Crystal; Space group; Case; Theory; Remark; Result
monoclinic Ti3NbO8; P2/m, #10; (100) biaxial strain, ε = +1.5%; PBE; -; "longest distance from O to its first shell of neighbours 2.089 Å; strain normal to the (100) plane -1.791 %"
orthorhombic FeCoSb2O8; Imm2, #44; -; PBE+U; -; largest spin moment on one atom 4.290 μB
orthorhombic Sn2MnO4; Fmmm, #69; -; PBEsol; -; "density of states within about 0.4 eV of the Fermi level 0.123 states/eV per atom; largest spin moment on one atom 2.448 μB"
monoclinic AuB3O6; C2, #5; in the unit cell of LaB3O6; vdW-DF2; -; density of states within about 0.2 eV of the Fermi level 0.515 states/eV per atom
orthorhombic TiTaRe2; Pmmm, #47; (010) biaxial strain, ε = -1%; PBE; -; "density of states within about 0.2 eV of the Fermi level 0.488 states/eV per atom; mean Fermi velocity 6.160 10⁵ m/s"
Rb2AgInCl6 double perovskite; -; (001) biaxial strain, ε = -0.5%; r²SCAN; -; "density 3.595 g/cm³; mean distance to the nearest neighbour 2.763 Å; shortest distance from Rb to its first shell of neighbours 3.662 Å; longest distance from Rb to its first shell of neighbours 3.678 Å; strain normal to the (001) plane 0.400 %"
rhombohedral Cd2Zn3S3Se2; R3m, #160; uniaxially strained by -3% along [0001]; r2SCANh; -; calculated smallest direct gap 2.441 eV
tetragonal InBN2; I-42d, #122; -; LDA; -; volume 9.4 Å³ per atom
tetragonal K2HCl; P4/mbm, #127; -; PBEsol; -; calculated smallest direct gap 3.704 eV
Au2Te2S; -; two-dimensional (2D) nanosheet; PBE+rVV10L; doubtful: it includes the strain energy of another functional's geometry; formation energy 0.18 eV per atom
trigonal Y2NAs; P3m1, #156; -; LDA; -; calculated band gap 1.10 eV
TiO2 (anatase); -; uniaxially strained by -0.75% along [001]; PET-OMat-S (machine-learned potential); -; lowest optical phonon at the zone centre (negative if imaginary) 96.30 cm⁻¹